When Cu1 O6 Se2 Sr1 (C2/c, No. 15) is calculated with DFT (r2SCAN), the root-mean-square displacement of Sr along one axis at 298 K is 0.103 Å, the root-mean-square displacement of Cu along one axis at 298 K is 0.101 Å, the root-mean-square displacement of Se along one axis at 298 K is 0.098 Å and the root-mean-square displacement of O along one axis at 298 K is 0.121 Å. We ran r2SCAN shifted to the HSE06 gap on Ag3 F6 Pd1 (Fmmm, No. 69) and found that its 589 nm refractive index is 2.53. We ran r2SCAN+rVV10 with HSE06 band edges on tetragonal Pb2ZrTiO6(100) [perovskite (110)] on a trigonal Ge3N4(10-10) substrate (remark: this method missed its lab check) and found that its CBM of the film relative to the substrate is -1.78 eV. When Au-197 Moessbauer spectrometry of Au1 P1 Sn3 (P21/m, No. 11) is calculated with r2SCAN+rVV10, the Au quadrupole splitting is -1.67 mm/s, the principal EFG component V_zz at the Au site is -15.5 ×10²¹ V/m² and the quadrupole asymmetry parameter for gold is 0.29. We ran DFT (r2SCAN) on Ga5 P3 S1 Se2 (Pmm2, No. 25) and found that its rms vibrational amplitude of Ga in the a direction at 298 K is 0.093 Å, its rms vibrational amplitude of Ga in the b direction at 298 K is 0.089 Å, its rms thermal displacement of Ga atoms parallel to c at 298 K is 0.094 Å, its rms vibrational amplitude of P in the a direction at 298 K is 0.084 Å, its rms vibrational amplitude of P in the b direction at 298 K is 0.083 Å and its rms thermal displacement of P atoms parallel to c at 298 K is 0.085 Å. When Ti2VZnC (P4/mmm) is calculated with r2SCAN + spin-orbit coupling, the magnetocrystalline energy is 0.0047 meV per magnetic atom. We ran r2SCAN+rVV10 on Au3 Te4 Zr1 (P-43m, No. 215) and found that its principal EFG component V_zz at the Au site is -8.67 ×10²¹ V/m², its quadrupole asymmetry parameter for gold is 0.00, its Au quadrupolar coupling constant C_Q (absolute value) is 115 MHz and its highest-frequency Au NQR line is 57.3 MHz. We ran DFT (r2SCAN) on La5 Ni2 Sb1 (I4/mcm, No. 140) and found that its Sb quadrupolar coupling constant C_Q (absolute value) is 27.6 MHz and its highest-frequency Sb NQR line is 8.29 MHz. We ran r2SCAN + spin-orbit coupling on Au1 La1 S3 Sr1 (Cmcm, No. 63) and found that its intrinsic σ/τ at 900 K is 4e-05 ×10¹⁸ per Ω m s. When Ba2 S6 Ta1 Zr1 (P21/c, No. 14) is calculated with r2SCAN + spin-orbit coupling (remark: The undoped crystal's own electrons and holes change the coefficient by 10 μV/K or more up to 10²¹ per cm³ at 300 K, up to 10²¹ at 600 K and up to 10²¹ at 900 K, and the second set's often at heavier doping and lower temperature too. Those values, of which some even have their sign reversed, hang on the overlap, and on giving electrons and holes the same relaxation time. r2SCAN can close a real gap. HSE06 gives these bands no gap), the undoped Seebeck coefficient along the third-best conducting direction at room temperature is -9 μV K⁻¹ and the undoped Seebeck coefficient along the third-best conducting direction at 600 K is -19 μV K⁻¹. We ran r2SCAN with HSE06 band edges on a Hg antisite on the Sr site in Cl2 Hg2 O2 Sr1 (P21/c, No. 14) (μ_i fixed by the host's decomposition phases) and found that its ΔE_f(q = +1) with the Fermi energy at the VBM is 0.41 eV and its ΔE_f(q = 0) with the Fermi energy at the VBM is 1.02 eV. We ran DFT (r2SCAN) on Au-197 Moessbauer spectrometry of Ag2 Au1 Ca4 In1 (R-3m, No. 166) and found that its Au quadrupole splitting is 0.56 mm/s, its principal EFG component V_zz at the Au site is 5.29 ×10²¹ V/m² and its quadrupole asymmetry parameter for gold is 0.00. When Cr4 Mo5 (I4/mmm, No. 139) is calculated with DFT (r2SCAN) (remark: The state that began with all its spins parallel has lost its moments, and lies 208 meV per spin above this order in r2SCAN, which is far less than parallel spins do in the model. So its spins don't follow the model, and none of these values can be relied on), the spin-wave velocity v_sw (maximum) is 290 km/s. When MgZr2Ir2 (P4/mbm) is calculated with DFT (r2SCAN), the principal EFG component V_zz at the Ir site is 10.0 ×10²¹ V/m², the quadrupole asymmetry parameter for iridium is 0.08, the Ir quadrupolar coupling constant C_Q (absolute value) is 197 MHz and the highest-frequency Ir NQR line is 98.7 MHz. We ran DD-RSH-CAM on C substituting for Sb in La1 Sb1 Sr1 Te1 (R3m, No. 160) (remark: further charges may be stable) and found that its acceptor ionization energy (0/−) is 0.23 eV and its transition level ε(0/−) measured down from the CBM is 0.69 eV. When Fd-3m Si(111) on P-3m1 ZrS2(0001) is calculated with r2SCAN+rVV10, the ideal work of separation is 1.17 J/m² and the interface dipole is -1.20 eV.